DFT results

compound  space group  system  theory  result
TiGe3O8  Immm  lattice parameters set to SiGe3O8 values  DFT-PBEsol  average nearest-neighbor distance 1.856 Å; mean bond length between the Ti site and its 6 nearest neighbours 1.899 Å
TaAlO4  Cmmm  under +1.8% shear between [100] and [001]  DFT-PBE  average nearest-neighbor distance 1.951 Å; minimum first-shell distance around Ta 1.987 Å; longest center-to-vertex distance in the Ta coordination polyhedron 2.001 Å
NbVLi2O6  Amm2  lattice parameters set to Li2TaNbO6 values  DFT-PBE  average nearest-neighbor distance 1.852 Å; mean bond length between the V site and its 5 nearest neighbours 1.854 Å
W2ZrN3  Immm  lattice parameters set to ZrTi2N3 values  DFT (r2SCAN)  average nearest-neighbor distance 2.150 Å; mean bond length between the W site and its 6 nearest neighbours 2.162 Å
MoSTe  -  sheet, +2% uniaxial strain along a shortest lattice vector  DFT-PBE  average nearest-neighbor distance 2.530 Å; vertical height h between the lowest and highest atoms 3.364 Å; minimum first-shell distance around Mo 2.434 Å; longest center-to-vertex distance in the Mo coordination polyhedron 2.738 Å; in-plane transverse strain -0.458 %
PbSiGe2  P-4m2  under +3% shear between [100] and [001]  DFT-PBEsol  average nearest-neighbor distance 2.502 Å; minimum first-shell distance around Ge 2.444 Å; longest center-to-vertex distance in the Ge coordination polyhedron 2.690 Å
Re3Te2Se2Br  -  sheet, under an in-plane biaxial strain of +1%  DFT-PBE  average nearest-neighbor distance 2.578 Å; vertical height h between the lowest and highest atoms 8.326 Å; minimum first-shell distance around Br 2.531 Å; longest center-to-vertex distance in the Br coordination polyhedron 2.531 Å
CsKPtCl3Br3  R3m  on the lattice of CsRbPtCl3Br3  DFT-PBE  average nearest-neighbor distance 2.684 Å; mean bond length between the K site and its 12 nearest neighbours 3.800 Å